According to GGA-PBEsol, tetragonal Hf₂MoRu (P4/mmm) has an electronic density of states near the Fermi level (within about 0.4 eV) of 0.855 states/eV per atom.
According to r2SCAN meta-GGA, Co on the Pt site (site 5 of 5) in orthorhombic Pt₇Cu₅ (Pmm2) (7.14% Co) has an electronic density of states near the Fermi level (within about 0.4 eV) of 0.638 states/eV per atom, a DOS spin polarization near EF of -8.92 %, a net spin magnetic moment per cell of 2.76 Bohr magnetons and a largest on-site spin moment of 2.236 Bohr magnetons.
At the r2SCAN meta-GGA level, a neutral Mo vacancy (site 3 of 3) in W2Mo3AlN6 (P3m1) (48-atom cell) shows an electronic density of states near the Fermi level (within about 0.4 eV) of 0.524 states/eV per atom.
According to MS-PBEl, NbTi2Se6 (C2/m) has an electronic density of states near the Fermi level (within about 0.4 eV) of 0.424 states/eV per atom.
At the GGA-PBEsol level, Sn substituting for Sb in BaLaSb (I4/mmm) (1 in 10) shows an electronic density of states near the Fermi level (within about 0.4 eV) of 1.085 states/eV per atom.
According to HSE06 hybrid DFT, Al on the Ni site in tetragonal Hf₄NiSi (P4/mcc) (1 in 4) has an electronic density of states near the Fermi level (within about 0.4 eV) of 0.697 states/eV per atom.
According to r2SCAN meta-GGA, a neutral Pt antisite on the S site (site 2 of 8) in trigonal PtTiNb₂S₈ (P3m1) (36-atom cell) has an electronic density of states near the Fermi level (within about 0.4 eV) of 0.389 states/eV per atom.
According to SOGGA, N substituting for O in cubic ReO3 (Pm-3m) (2.08% N) has an electronic density of states near the Fermi level (within about 0.4 eV) of 0.213 states/eV per atom.
According to WC, monoclinic NbMoCr₃C₂ (Cm) has an electronic density of states near the Fermi level (within about 0.4 eV) of 0.694 states/eV per atom.
According to HSE12, a neutral Co monovacancy in trigonal CoCuAl₄ (P3m1) (24-atom cell) has an electronic density of states near the Fermi level (within about 0.4 eV) of 0.258 states/eV per atom, a DOS spin polarization near EF of -0.70 %, a net spin magnetic moment per cell of 3.123 Bohr magnetons and a largest on-site spin moment of 1.244 Bohr magnetons.
At the r2SCAN meta-GGA level, a neutral Ag antisite on the Mn site in tetragonal MnPt₂Ag (P4/mmm) (32-atom cell) shows an electronic density of states near the Fermi level (within about 0.4 eV) of 0.459 states/eV per atom, a DOS spin polarization near EF of -2.08 %, a net spin magnetic moment per cell of 4.529 Bohr magnetons and a largest on-site spin moment of 4.111 Bohr magnetons.
At the r2SCAN meta-GGA level, monoclinic Mg₃YCu₈ (Cm) shows an electronic density of states near the Fermi level (within about 0.4 eV) of 0.443 states/eV per atom.
According to GGA-PBEsol, tetragonal Y₂TiPt₃Al₄ (P-4m2) has an electronic density of states near the Fermi level (within about 0.4 eV) of 0.691 states/eV per atom.
At the vdW-DF-cx level, Ca on the Mg site in rhombohedral Mg₂NiCu₃ (R-3m) (1 in 8) shows an electronic density of states near the Fermi level (within about 0.4 eV) of 0.395 states/eV per atom.
According to r2SCAN+SOC, tetragonal CaY₂In₉ (P4/mmm) has an electronic density of states near the Fermi level (within about 0.4 eV) of 0.433 states/eV per atom.
According to HSE12s, a neutral Ti monovacancy (site 2 of 2) in trigonal TiMoSiC₃ (P3m1) (48-atom cell) has an electronic density of states near the Fermi level (within about 0.4 eV) of 0.184 states/eV per atom.
According to HSE06 hybrid DFT, γ-TiAl has an electronic density of states near the Fermi level (within about 0.4 eV) of 0.578 states/eV per atom.
At the TPSS level, Mn on the Si site (site 1 of 2) in hexagonal Pd₂Si (P-62m) (16.7% Mn) shows an electronic density of states near the Fermi level (within about 0.4 eV) of 0.340 states/eV per atom, a DOS spin polarization near EF of 7.32 %, a net spin magnetic moment per cell of 4.679 Bohr magnetons and a largest on-site spin moment of 4.004 Bohr magnetons.
According to MS2, orthorhombic MoWRu₄Ni₄ (Amm2) has an electronic density of states near the Fermi level (within about 0.4 eV) of 1.176 states/eV per atom.
At the HSE06 hybrid DFT level, trigonal LaVN₂ (P3₁21) shows an electronic density of states near the Fermi level (within about 0.4 eV) of 0.437 states/eV per atom.
According to GGA-PBEsol, a neutral Al monovacancy in cubic RuCu₃Al₈ (Pm-3m) (24-atom cell) has an electronic density of states near the Fermi level (within about 0.4 eV) of 0.422 states/eV per atom.
According to r2SCAN+SOC, Cd on the Cu site in hexagonal Ba₂AuCuAs₂ (P-6m2) (1 in 4) has an electronic density of states near the Fermi level (within about 0.4 eV) of 0.298 states/eV per atom.
According to r2SCAN+SOC, Y on the Sc site (site 2 of 2) in monoclinic Sc₆PTe₃Se₂ (C2/m) (1 in 18) has an electronic density of states near the Fermi level (within about 0.4 eV) of 0.452 states/eV per atom.
According to GGA-PBEsol, a neutral Ru monovacancy (site 4 of 4) in tetragonal Ru₄IrNiAl₆ (P4mm) (48-atom cell) has an electronic density of states near the Fermi level (within about 0.4 eV) of 0.522 states/eV per atom.
According to BEEF-vdW, Ni on the Au site in tetragonal Zr₃Au (P4/mmm) (1 in 8) has an electronic density of states near the Fermi level (within about 0.4 eV) of 0.885 states/eV per atom.
According to TASK, In on the vanadium site in CsCl-type VRu (6.25% In) has an electronic density of states near the Fermi level (within about 0.4 eV) of 1.295 states/eV per atom.
At the GGA-PBEsol level, tetragonal Zn₄Ag₃ (I4/mmm) (remark: doubtful: it relaxed to a cell whose proportions differ from the given one's by over 8%) shows an electronic density of states near the Fermi level (within about 0.4 eV) of 0.234 states/eV per atom.
According to GGA-PBEsol, anti-CdI2-type Ti₂O (P-3m1) has an electronic density of states near the Fermi level (within about 0.4 eV) of 0.431 states/eV per atom.
According to r2SCAN+D3(BJ), a neutral S vacancy (site 6 of 7) in Ta2W2S7Te (P1) (24-atom cell) has an electronic density of states near the Fermi level (within about 0.4 eV) of 0.321 states/eV per atom.
According to GGA-PBEsol, Al on the Pd site in tetragonal TaPd (P4/nmm) (1 in 16) has an electronic density of states near the Fermi level (within about 0.4 eV) of 0.688 states/eV per atom.
At the GGA-PBEsol level, orthorhombic Hf₆Co₄Cu₅Au (Amm2) shows an electronic density of states near the Fermi level (within about 0.4 eV) of 0.731 states/eV per atom and a mixing energy relative to Hf₃Co₂Au₃ and Hf₃Co₂Cu₃ in the P-62m structure of -2.348 meV atom⁻¹.
At the HSE06 hybrid DFT level, Re on the Ti site in hexagonal Ti₃Se₄ (P6₃/m) (1 in 12) shows an electronic density of states near the Fermi level (within about 0.4 eV) of 0.404 states/eV per atom.